DFT results

crystal  space group  functional  quadrupole coupling size (Cu) [MHz]  highest NQR line (Cu) [MHz]  field gradient Vzz (Ga) [×10²¹ V/m²]  field gradient's asymmetry (Ga)  quadrupole coupling size (Ga) [MHz]  highest NQR line (Ga) [MHz]
Sr<sub>2</sub>Cu<sub>2</sub>GaAlO<sub>7</sub>  Ima2, No. 46  r2SCAN+U  47.1  23.5  -9.04  0.41  37.4  19.2